r2SCAN gives PbAl2S4 (Cccm) a net magnetic moment μ of 0.00 μB per atom.

r2SCAN gives Ca2AgAu2 (Immm) a net magnetic moment μ of 0.00 μB per atom.

optB86b-vdW predicts that Y3N2 (R-3m, no. 166) has a net magnetic moment μ of 0.00 μB per atom.

r2SCAN predicts that Fe17Y2C2 (C2/m, no. 12) has a net magnetic moment μ of 2.00 μB per atom.

r2SCAN predicts that MoGa16Bi7S32 (I4, no. 79) (remark: the magnetic order is undecided) has a net magnetic moment μ of 0.05 μB per atom.

r2SCANh predicts that CrCd11Hg12O24 (C2/m, no. 12) (remark: the magnetic order is undecided) has a net magnetic moment μ of 0.06 μB per atom.

r2SCAN gives Fe11Si5 (I4/mmm, no. 139) (remark: the magnetic order is undecided) a net magnetic moment μ of 0.99 μB per atom.

HSEsol gives AlInMnSe4 (I-4, no. 82) a net magnetic moment μ of 0.00 μB per atom.